Compound & Case & Method & Remark & Work function of the bare surface [eV] \\
\hline
bare Ti(0001) substrate & ordered monolayer of the phosphonic acid C8H19O3P (R-PO(OH)2 → RPO3H* + ½ H2, R = octyl), 3.37 × 10¹⁴ molecules/cm², 1 per cell & optB88-vdW on rev-vdW-DF2 geometries & not checked against measurements; r2SCAN+rVV10's magnetism here may be an artefact; noisy by about 0.05 eV & 4.58 \\
bare Au(111) substrate & ordered monolayer of the phosphonic acid C6H7O3P (R-PO(OH)2 → RPO3* + H2, R = phenyl), 3.92 × 10¹⁴ molecules/cm², 2 per cell & optB88-vdW on rev-vdW-DF2 geometries & not checked against measurements; noisy by about 0.05 eV; without the herringbone reconstruction & 5.51 \\
bare Ni(111) substrate & ordered monolayer of the thiol C18H38S (R-SH → RS* + ½ H2, R = octadecyl), 4.81 × 10¹⁴ molecules/cm², 1 per cell & optB88-vdW on rev-vdW-DF2 geometries & not checked against measurements; noisy by about 0.05 eV & 5.40 \\
bare Ag(111) substrate & ordered monolayer of the alkyne C8H6 (R-C≡CH → RCC* + ½ H2, R = phenyl), 3.97 × 10¹⁴ molecules/cm², 2 per cell & optB88-vdW on rev-vdW-DF2 geometries & not checked against measurements; noisy by about 0.05 eV & 4.81 \\
bare Ir(111) & ordered monolayer of the sulfonic acid C18H38O3S (R-SO3H → RSO3* + ½ H2, R = octadecyl), 3.93 molecules per nm², 1 per cell & BEEF-vdW on rev-vdW-DF2 geometries & not checked against measurements & 5.71 \\
clean RuO2(110) & ordered monolayer of the thiol C18H38S (R-SH → RS* + H*, R = octadecyl, H* on a surface anion), 2.55 × 10¹⁴ molecules/cm², 1 per cell & optB88-vdW on rev-vdW-DF2 geometries & not checked against measurements; r2SCAN+rVV10's magnetism here may be an artefact; noisy by about 0.05 eV & 5.75 \\
bare Al(111) substrate & ordered monolayer of the phosphonic acid C12H24F3O3P (R-PO(OH)2 → RPO3H* + ½ H2, R = 12,12,12-trifluorododecyl), 4.84 × 10¹⁴ molecules/cm², 1 per cell & r2SCAN+rVV10 on rev-vdW-DF2 geometries & not checked against measurements & 4.21 \\
bare Rh(111) substrate & ordered monolayer of the alkyne C14H26 (R-C≡CH → RCC* + ½ H2, R = dodecyl), 4.6 × 10¹⁴ molecules/cm², 2 per cell & optB88-vdW on rev-vdW-DF2 geometries & not checked against measurements; noisy by about 0.05 eV & 5.47 \\
bare θ-TaN(0001), Ta termination & ordered monolayer of the phosphonic acid C18H39O3P (R-PO(OH)2 → RPO3H* + ½ H2, R = octadecyl), 3.84 × 10¹⁴ molecules/cm², 2 per cell & rev-vdW-DF2 & not checked against measurements & 5.26 \\
bare Cu(110) substrate & ordered monolayer of the thiol C8H18S (R-SH → RS* + ½ H2, R = octyl), 5.58 × 10¹⁴ molecules/cm², 1 per cell & rev-vdW-DF2 & not checked against measurements & 4.74 \\
bare WC(0001), ending in W & ordered monolayer of the amine C12H27N (R-NH2 → RNH2*, R = dodecyl), 3.9 × 10¹⁴ molecules/cm², 2 per cell & optB88-vdW on rev-vdW-DF2 geometries & not checked against measurements; noisy by about 0.05 eV & 5.10 \\
bare Nb(110) substrate & ordered monolayer of the carboxylic acid C11H5F17O2 (R-COOH → RCOO* + ½ H2, R = 1H,1H,2H,2H-perfluorodecyl), 3.26 × 10¹⁴ molecules/cm², 1 per cell & rev-vdW-DF2 & not checked against measurements & 4.68 \\